First-principles data

Al2 Sn1 Te1 (No. 122)
functional: PBEsol
bulk modulus: 45 GPa

C2 Ga1 Ge1 V4 (No. 187)
functional: PET-MAD-S 1.6 (machine-learned potential)
bulk modulus: 153 GPa

Al1 As2 Ga2 In1 P2 (No. 42)
functional: SevenNet-0 (machine-learned potential)
bulk modulus: 67 GPa

B3 Mn1 (No. 12)
functional: MACE-MPA-0 (machine-learned potential)
bulk modulus: 262 GPa